TaTiCN (P-6m2) was studied in SevenNet-0 (machine-learned potential), where its energy of formation equals -0.84 eV/atom. Mg<sub>2</sub>As<sub>2</sub>S<sub>4</sub>BrCl (Cm) was studied in DFT (r2SCAN), where its energy of formation equals -1.00 eV/atom. Zn<sub>2</sub>SnSiN<sub>4</sub> (I-4) was studied in DFT (r2SCAN), where its energy of formation equals -0.50 eV/atom. Within DFT (r2SCAN), the calcium scandium sulfide Ca<sub>2</sub>ScS<sub>3</sub> (P-3m1) is found to have an energy of formation of -2.33 eV/atom. Within DFT-PBEsol, the magnesium zinc oxide MgZn<sub>3</sub>O<sub>4</sub> (P-43m) is found to have an energy of formation of -1.76 eV/atom. Within DFT (LDA), the vanadium hafnium niobium carbide VHf<sub>2</sub>NbC<sub>4</sub> (Pmmm) (remark: doubtful: it includes the strain energy of another functional's geometry) is found to have an energy of formation of -0.70 eV/atom. Within r2SCAN+SOC, ZrPd<sub>4</sub>Pt<sub>4</sub> intermetallic (Cm) is found to have an energy of formation of -0.50 eV/atom. Within DFT (LDA), Ga<sub>4</sub>PAsSb<sub>2</sub> (I-4) (remark: doubtful: it includes the strain energy of another functional's geometry) is found to have an energy of formation of -0.22 eV/atom. Within MACE-MPA-0 (machine-learned potential), Hf<sub>2</sub>ZrNb<sub>6</sub>Mo<sub>3</sub> intermetallic (Cmmm) is found to have an energy of formation of -0.02 eV/atom. CdSnPAs (I212121) was studied in DFT (LDA), where its energy of formation equals -0.07 eV/atom. Within PET-MAD-S 1.6 (machine-learned potential), the platinum indium germanide Pt<sub>5</sub>InGe (P4/mmm) is found to have an energy of formation of -0.45 eV/atom. LaTiPt<sub>2</sub>Ga intermetallic (I-4m2) was studied in DFT-PBEsol, where its energy of formation equals -0.94 eV/atom. Within MACE-MPA-0 (machine-learned potential), the bismuth silver gallium sulfide BiAg<sub>2</sub>GaS<sub>4</sub> (I-4) is found to have an energy of formation of -0.33 eV/atom. Within MACE-MPA-0 (machine-learned potential), CsAg2CeCl6 (R3) is found to have an energy of formation of -1.58 eV/atom. Within optPBE-vdW, Ga<sub>2</sub>S<sub>2</sub>Te (I4<sub>1</sub>md) is found to have an energy of formation of -0.66 eV/atom. the lanthanum gold boride LaAu<sub>3</sub>B (Pm-3m) was studied in PET-OMAD-S (machine-learned potential), where its energy of formation equals -0.27 eV/atom. TiNb2RuN2 (Imm2) was studied in DFT (LDA) (remark: doubtful: it includes the strain energy of another functional's geometry), where its energy of formation equals -1.00 eV/atom. Within optB88-vdW, the manganese rhodium boride Mn<sub>2</sub>RhB<sub>2</sub> (Cmmm) (remark: doubtful: it includes the strain energy of another functional's geometry) is found to have an energy of formation of -0.29 eV/atom. Within rVV10, BiAlSb<sub>2</sub>S<sub>6</sub> (R3m) is found to have an energy of formation of -0.54 eV/atom. the barium calcium antimonide BaCaSb (P4/nmm) was studied in DFT (r2SCAN), where its energy of formation equals -1.01 eV/atom. Ge<sub>2</sub>N<sub>2</sub>O (Cmc2<sub>1</sub>) was studied in BLYP (remark: doubtful: it includes the strain energy of another functional's geometry), where its energy of formation equals -0.36 eV/atom. Within r2SCAN-L, CaMg<sub>6</sub>Sc intermetallic (P-6m2) is found to have an energy of formation of -0.03 eV/atom. Rb<sub>3</sub>K<sub>3</sub>Hg<sub>3</sub>TeSe<sub>2</sub> (Imm2) was studied in DFT-PBEsol, where its energy of formation equals -0.73 eV/atom. Co2AlGe2 (P-3m1) was studied in SCAN (remark: doubtful: it includes the strain energy of another functional's geometry), where its energy of formation equals -0.32 eV/atom.